DFT results

Formula; Symmetry; System; Method; Result
BeAg2GeS4; I-42m; constrained to the BeAg2SnS4 lattice; GGA-PBEsol; "shear modulus (Hill average) 26.48 GPa; Young's modulus (Hill average) 68.53 GPa; elastic constant C11 73.43 GPa; elastic constant C12 40.35 GPa; elastic constant C13 45.94 GPa"
Zr3PtS6Se2; C2/m; -; r2SCAN+rVV10; volume 22.3 Å³/atom
Sn2Pb7Si; Cm; -; r²SCAN; density of states within about 0.2 eV of the Fermi level 0.200 states/eV per atom
ScTe; P63/mmc; -; SCAN; density of states within about 0.2 eV of the Fermi level 0.587 states/eV per atom